Computed values

- As diffusion along the coincidence interface of Rh(111) with Al-terminated α-Al2O3(0001), matched at 3:1 surface cells, rotated by 30°, Al2O3 strained by -2.2% and -2.2%: r2SCAN meta-GGA (remark: this method missed its lab check; an idealized interface; the cell's two interfaces act on each other across the thin layer) migration barrier of the pair of substitutional As and a vacancy on Rh sites (along [-101]) 1.40 eV, migration barrier of the pair of substitutional As and a vacancy on Rh sites (along [1-21]) 1.40 eV